First-principles data

rhombohedral Sb2Te3 in R-3m, interstitial Na by DD-RSH-CAM + a hydrogenic model with r2SCAN's band mass (remark: an unsure finite-size correction; a lower state may be missing; spin-orbit coupling matters here, and is left out; this method missed its lab check) -> (+1/0) charge transition level above the VBM 0.28 eV, (+1/0) charge transition level below the CBM 0.00 eV
amorphous gallium zinc oxide with an atomic Ga:Zn ratio of 1:5, O vacancy (charge +1; the missing O was bonded to 1 Ga and 3 Zn; nearest metals Ga at 1.7 Å, Zn at 1.9 Å, Zn at 2.5 Å, Zn at 2.7 Å and Ga at 3.2 Å) by HSE06 (remark: not checked against measurements; a learned potential made the glass) -> energy above the average of the two neighbouring charge states (positive values indicate a form that is never stable) 0.39 eV
the reaction Rh(EtCp)(chd)(g) → Rh(s) + chd(g) + 7/6 C6H6(g) + H2(g), chd: 1,3-cyclohexadiene by r2SCAN+rVV10//rev-vdW-DF2 (remark: this method missed its lab check, putting depositions too far uphill) -> ΔE_rxn (electronic) 0.48 eV, ΔrG at 200 °C, pi = 1 bar for every gas -1.21 eV, ΔrG at 300 °C, pi = 1 bar for every gas -1.51 eV, ΔrG at 400 °C, pi = 1 bar for every gas -1.81 eV
Ru-site Na in amorphous Ru50Ta50, arithmetic mean over sites by PBEsol on r2SCAN geometries (remark: not checked against measurements; a learned potential made the glass; only 2 sites gave a value) -> E_sub (vs. bulk Na and bulk Ru) 3.34 eV
CrB-type calcium monosilicide in Cmcm, no. 63, J ∥ [1-10] on (111), single crystal, Fuchs-Sondheimer-type diffuse surfaces with p = 0 by r2SCAN + a Boltzmann size-effect model (remark: not checked against measurements; its bulk resistivity comes from a calculation that missed its lab check) -> 295 K resistivity of a square nanowire, 5 nm × 5 nm cross-section 186 μΩ cm, 295 K resistivity of a square nanowire, 10 nm × 10 nm cross-section 123 μΩ cm, 295 K resistivity of a square nanowire, 20 nm × 20 nm cross-section 90.7 μΩ cm
niobium monoarsenide in I41md, no. 109, freestanding (112) thin film (t = 0.45 nm), 4 atomic layers thick, inequivalent surfaces, Nb termination on top, current in the [1-10] direction at 300 K by RPBE on rescaled r2SCAN geometries (remark: not checked against measurements) -> Sharvin conductance per width GSh/W at a Fermi-level offset of -0.2 eV 2.75 G₀/nm, Sharvin conductance per width GSh/W at a Fermi-level offset of -0.1 eV 1.21 G₀/nm, Sharvin conductance per width GSh/W at a Fermi-level offset of +0.1 eV 0.757 G₀/nm, Sharvin conductance per width GSh/W at a Fermi-level offset of +0.2 eV 1.66 G₀/nm
CH2NCCH adsorbed on Ni/Si-terminated NiSi(111) by detailed balance with unit sticking on r2SCAN+rVV10//rev-vdW-DF2 (remark: the same calculation in rev-vdW-DF2 missed its lab check on binding energies) -> log10 k_des(200 °C) in s⁻¹ -24.7, log10 k_des(300 °C) in s⁻¹ -16.9, log10 k_des(400 °C) in s⁻¹ -11.5
HfBr4 adsorbed at the bare (001) face of monoclinic WO3, adsorbed without dissociation, 0.92/nm² by r2SCAN+rVV10 -> minimum Br-W distance between adsorbate Br and surface W 3.01 Å, minimum Hf-O distance between adsorbate Hf and surface O 2.12 Å, maximum change in Br–Hf bond length upon adsorption 0.136 Å